First-principles data

WMoCo6 [P-6m2]; PBEsol; net magnetic moment μ 0.06 Bohr magnetons per atom
SrP<sub>2</sub>V<sub>2</sub>O<sub>8</sub> [R-3]; PBE+U; net magnetic moment μ 0.00 Bohr magnetons per atom
CaLaFe<sub>3</sub>O<sub>7</sub> [Cmm2]; PBE+U; net magnetic moment μ 0.42 Bohr magnetons per atom
CrTiHfN<sub>3</sub> [I4mm]; PBE; net magnetic moment μ 0.34 Bohr magnetons per atom
Mn<sub>6</sub>AuAlC<sub>2</sub> [P4/mmm]; AM05; net magnetic moment μ 1.14 Bohr magnetons per atom
MnFeV<sub>2</sub>O<sub>6</sub> [R3]; r²SCAN; net magnetic moment μ 1.27 Bohr magnetons per atom
VSe<sub>2</sub>, atomically thin sheet; WC (remark: doubtful); net magnetic moment μ 0.18 Bohr magnetons per atom
Cr<sub>3</sub>MnSi<sub>4</sub> [R3], under biaxial strain of +0.8% in the (0001) plane; LAK (remark: doubtful); net magnetic moment μ 0.75 Bohr magnetons per atom
GdScO<sub>3</sub> [Pnma], under biaxial strain of +1% in the (001) plane; LAK; net magnetic moment μ 1.40 Bohr magnetons per atom
Co<sub>2</sub>PdPtNi<sub>2</sub> [P3m1]; PBE; net magnetic moment μ 0.93 Bohr magnetons per atom
ZrFe<sub>4</sub>As<sub>2</sub> [P4<sub>2</sub>/mnm]; PBE; net magnetic moment μ 0.95 Bohr magnetons per atom
Li8VO6 [R-3], +2.25% biaxial strain in the (0001) plane, other dimensions held; PBE; net magnetic moment μ 0.07 Bohr magnetons per atom
MnPSe3, sheet; optB86b-vdW (remark: not the ground state); net magnetic moment μ 0.91 Bohr magnetons per atom
Fe2PI [P3m1], on the lattice of Mn2PI; LDA; net magnetic moment μ 1.44 Bohr magnetons per atom
LuCoNi<sub>4</sub>Pb [Pnma]; PBE; net magnetic moment μ 0.00 Bohr magnetons per atom
WMo₂ReS₈ [No. 156], +2.25% biaxial strain in the (0001) plane; PBE; net magnetic moment μ 0.04 Bohr magnetons per atom